Computed values

Formula  Symmetry  Case  Functional  Remark  Result
orthorhombic BaCuK₂N₆O₁₂  Fmmm, #69  neutral K vacancy defect, 44-atom host supercell, chemical potentials taken from the elemental phases  r2SCAN  -  defect formation energy 3.57 eV
monoclinic Mg₂S₇Se₂TeZn₈  Pm, #6  -  PBEsol  -  crystal density 4.219 g/cc; mean nearest-neighbour (NN) spacing 2.362 Å; cell length a 6.780 Å; cell length b 3.926 Å; c lattice constant 16.15 Å; β (conventional cell) 97.90 °
orthorhombic MoSe₃ (molybdenum triselenide)  Cmcm, #63  -  r²SCAN+rVV10  -  DOS within ~0.4 eV of EF 0.526 states/eV per atom; Voigt–Reuss–Hill shear modulus 25.74 GPa; aggregate Young's modulus Y (VRH) 63.47 GPa; Voigt-Reuss-Hill Poisson ratio ν_VRH 0.233
Br₃LiSn  -  neutral Li vacancy defect in a sheet, 20-atom simulation cell  TASK  doubtful  electron affinity 5.76 eV